DFT results

Task: estimate the LC-ωPBE-D3(BJ)/SMD//B3LYP-D4 result for the aqueous oxidation of the Ge-Ge bond of GeH3-GeH3 (a cluster model of germanium) by HO2⁻ (+3 explicit H2O, 1 M etchant, 1-step oxidation) (remark: this method missed its lab check; ωB97M-V's barriers for Ge and SiGe are far above those from measured etch rates).
Answer: Gibbs energy barrier at 25 °C (largest rise from the reactants or any minimum reached first) 150.5 kJ/mol and log10 of the Eyring rate per bond in s⁻¹ (25 °C, 1 mol/L of etchant) -13.6

Q: What does r2SCAN-D4/SMD//B3LYP-D4 give for the scission of the Si-N bond of Si(NH2)3-N(SiH3)2 (a Si3N4 model cluster) by HF2⁻ in aqueous solution (1 M etchant, 3 more waters treated explicitly, associative channel, distinct from the lowest-lying path found) (remark: this method missed its lab check; ωB97M-V's Si-N barriers are far below those from measured etch rates)?
A: The Gibbs energy barrier at 25 °C (largest rise from the reactants or any minimum reached first) is 78.5 kJ/mol.

Q: What does r2SCAN-D4/SMD//B3LYP-D4 give for the Ge-Si oxidation reaction of GeH(GeH3)(SiH3)-SiH3 (a molecular model of SiGe) with aqueous peroxyacetic acid (+3 explicit H2O, 1 M etchant, 1-step oxidation) (remark: this method missed its lab check; ωB97M-V's barriers for Ge and SiGe are far above those from measured etch rates)?
A: The Gibbs energy barrier at 25 °C (largest rise from the reactants or any minimum reached first) is 70.5 kJ/mol and the log10 of the Eyring rate per bond in s⁻¹ (25 °C, 1 mol/L of etchant) is 0.4.

Task: estimate the ωB97M-V/C-PCM//B3LYP-D4 result for the aqueous cleavage of the Ge-Si bond of GeHF2-SiH3 (a cluster model of SiGe) by HF2⁻ (3 further explicit waters, etchant at 1 mol/L, associative path) (remark: this method missed its lab check; B3LYP-D4 and ωB97M-V disagree, so the saddle may be misplaced; ωB97M-V's barriers for Ge and SiGe are far above those from measured etch rates).
Answer: Gibbs energy barrier at 25 °C (largest rise from the reactants or any minimum reached first) 149.2 kJ/mol and log10 of the Eyring rate per bond in s⁻¹ (25 °C, 1 mol/L of etchant) -13.3

Task: estimate the PBE0-D3(BJ)/SMD//B3LYP-D4 result for cleavage of the Si–C bond in Si(CH3)2(OH)-CH3, a molecular model of low-k organosilicate glass, by the HF2⁻ ion in water (3 further explicit waters, etchant at 1 mol/L, an alternative to the lowest path found, dissociative path) (remark: this method missed its lab check; rough, as a constrained structure stands in for a saddle).
Answer: Gibbs energy barrier at 25 °C (largest rise from the reactants or any minimum reached first) 173.7 kJ/mol

Task: estimate the ωB97M-V/SMD//B3LYP-D4 result for Si–O bond cleavage in Si(OH)3-OSi(OH)3 (a cluster model of SiO2) by F⁻ in aqueous solution (explicit solvation by 4 further H2O, 1 mol dm⁻³ etchant, by an associative mechanism) (remark: this method missed its lab check).
Answer: Gibbs energy barrier at 25 °C (largest rise from the reactants or any minimum reached first) 55.5 kJ/mol, log10 of the Eyring rate per bond in s⁻¹ (25 °C, 1 mol/L of etchant) 3.1 and log10 of the second-order Eyring rate constant per bond in L mol⁻¹ s⁻¹ (25 °C, dilute limit) 4.8

Task: estimate the r2SCAN-D4/SMD//B3LYP-D4 result for the aqueous cleavage of the Si-C bond of Si(OH)2F-CH3 (a cluster model of a low-k organosilicate) by OH⁻ (3 further explicit waters, etchant at 1 mol/L, associative path) (remark: this method missed its lab check).
Answer: Gibbs energy barrier at 25 °C (largest rise from the reactants or any minimum reached first) 133.2 kJ/mol and log10 of the Eyring rate per bond in s⁻¹ (25 °C, 1 mol/L of etchant) -10.5

Task: estimate the ωB97M-V/C-PCM//B3LYP-D4 result for the aqueous oxidation of the Si-Si bond of Si(SiH3)F2-SiH3 (a cluster model of silicon) by peracetic acid with HF (3 further explicit waters, etchant at 1 mol/L, its parts already together, multistep oxidation) (remark: this method missed its lab check).
Answer: Gibbs energy barrier at 25 °C (largest rise from the reactants or any minimum reached first) 68.4 kJ/mol and log10 of the Eyring rate per bond in s⁻¹ (25 °C, 1 mol/L of preassociated etchant) 0.8